Calculated properties

Within LAK on r2SCAN geometries, an O atom (bonded to 2 In, 1 Ga and 1 Zn; 3.09 Å from the defect) at interstitial H (charge +1; as a hydroxyl; nearest metals Ga at 2.5 Å, Zn at 2.5 Å, Zn at 2.7 Å, Ga at 2.7 Å and Ga at 2.8 Å) in amorphous InGaZnO<sub>4</sub> (remark: such values missed their lab check; a learned potential made the glass; includes a lasting rearrangement of the glass) is found to have a C_Q (e²qQ/h) of ¹⁷O of 2.33 MHz.